Simulation summary

- monoclinic AuAlS2 (110) [P2/c, no. 13], 9.4 Å film: LDA (remark: doubtful: it includes the strain energy of another functional's geometry) surface energy σ 1.0 J m-2
- monoclinic ordered GaP0.75Sb0.25 (010) [Cm, no. 8], 7.9 Å film: vdW-DF3-opt1 (remark: doubtful: it includes the strain energy of another functional's geometry) surface energy σ 0.8 J m-2
- orthorhombic ZrSbSe (100) [Immm, no. 71], 7.5 Å film: HSE06 (remark: doubtful: it includes the strain energy of another functional's geometry) surface energy σ 1.1 J m-2
- Ti4InSbN2 [P-6m2], (11-20) surface, 7.9 Å film: r²SCAN+D3(BJ)-ATM (remark: doubtful: it includes the strain energy of another functional's geometry) surface energy σ 1.8 J m-2
- MgHf2Zr [P4mm], (110) surface, 6.6 Å film: SCAN+rVV10 (remark: doubtful: it includes the strain energy of another functional's geometry) surface energy σ 1.8 J m-2
- monoclinic NiSn6Bi (110) [C2/m, no. 12], 3.4 Å film: HISS (remark: doubtful: it includes the strain energy of another functional's geometry) surface energy σ 0.7 J m-2
- TbCo2B2 [I4/mmm], (100) surface, 3.5 Å film: PBEsol (remark: not the ground state) surface energy σ 2.8 J m-2
- orthorhombic La3Al2Sn2 (100) [Immm, no. 71], 6.6 Å film: r2SCAN surface energy σ 1.0 J m-2
- tetragonal HfZrAg (110) [P4/mmm, no. 123], 6.8 Å film: PET-MAD-S 1.6 (machine-learned potential) surface energy σ 2.0 J m-2
- FePt4Ni4 [I4/mmm], (110) surface, 11.1 Å film: EAM (force field) surface energy σ 2.6 J m-2
- cobaltite (cobalt arsenide sulfide), (010) surface plane, 11.0 Å film: r²SCAN+rVV10 surface energy σ 1.7 J m-2
- trigonal Nb4W3Mo2 (10-10) [P-3m1, no. 164], 3.9 Å film: PBEsol surface energy σ 3.2 J m-2